DFT results

At the DFT (r2SCAN) level, Sr$_{3}$Cu$_{2}$O$_{5}$ (Immm) (evaluated at temperature T = 300 K) shows a grain-interior phonon thermal conductivity parallel to a at 100 nm grain size of 4.6 W/mK, a lattice thermal conductivity along the b axis within a single 100 nm grain of 6.3 W/mK and a single-grain lattice thermal conductivity κ$_{l}$ (c axis, 100 nm grain) of 3.8 W/mK.
According to r²SCAN+rVV10, PbO (lead(II) oxide) (Pnma) (evaluated at temperature T = 300 K) has a grain-interior phonon thermal conductivity parallel to a at 100 nm grain size of 0.64 W/mK, a lattice thermal conductivity along the b axis within a single 100 nm grain of 5.0 W/mK and a single-grain lattice thermal conductivity κ$_{l}$ (c axis, 100 nm grain) of 3.6 W/mK.
At the DFT (r2SCAN) level, AgPtIrO$_{6}$ (P$\bar{3}$1c) (evaluated at temperature T = 300 K) (remark: metallic, and in good metals electrons carry most of the heat; the lattice part leaves out scattering by electrons, so may be too high) shows a grain-interior phonon thermal conductivity parallel to a at 100 nm grain size of 8.6 W/mK, a lattice thermal conductivity along the b axis within a single 100 nm grain of 8.6 W/mK and a single-grain lattice thermal conductivity κ$_{l}$ (c axis, 100 nm grain) of 2.3 W/mK.
At the DFT (r2SCAN) level, PrBO$_{3}$ (praseodymium borate) (Pnma) (evaluated at temperature T = 600 K) shows a grain-interior phonon thermal conductivity parallel to a at 100 nm grain size of 1.9 W/mK, a lattice thermal conductivity along the b axis within a single 100 nm grain of 2.1 W/mK and a single-grain lattice thermal conductivity κ$_{l}$ (c axis, 100 nm grain) of 2.1 W/mK.
At the DFT (r2SCAN) level, Ca2La3Sb3O14 (R-3m) (at 600 K) shows a grain-interior phonon thermal conductivity parallel to a at 100 nm grain size of 1.7 W/mK, a lattice thermal conductivity along the b axis within a single 100 nm grain of 1.7 W/mK and a single-grain lattice thermal conductivity κ$_{l}$ (c axis, 100 nm grain) of 1.5 W/mK.
According to DFT (r2SCAN), LiPdGaF$_{6}$ (P$\bar{3}$1c) (evaluated at temperature T = 300 K) has a grain-interior phonon thermal conductivity parallel to a at 100 nm grain size of 4.0 W/mK, a lattice thermal conductivity along the b axis within a single 100 nm grain of 4.0 W/mK and a single-grain lattice thermal conductivity κ$_{l}$ (c axis, 100 nm grain) of 4.2 W/mK.
At the DFT (r2SCAN) level, La$_{4}$SiO$_{8}$ (Pnma) (evaluated at temperature T = 600 K) shows a grain-interior phonon thermal conductivity parallel to a at 100 nm grain size of 1.0 W/mK, a lattice thermal conductivity along the b axis within a single 100 nm grain of 1.4 W/mK and a single-grain lattice thermal conductivity κ$_{l}$ (c axis, 100 nm grain) of 1.6 W/mK.
According to r²SCAN+rVV10, GeSi$_{2}$As$_{3}$ (C2/m) (evaluated at temperature T = 600 K) has a grain-interior phonon thermal conductivity parallel to a at 100 nm grain size of 1.5 W/mK, a lattice thermal conductivity along the b axis within a single 100 nm grain of 11 W/mK and a single-grain lattice thermal conductivity κ$_{l}$ (c axis, 100 nm grain) of 2.2 W/mK.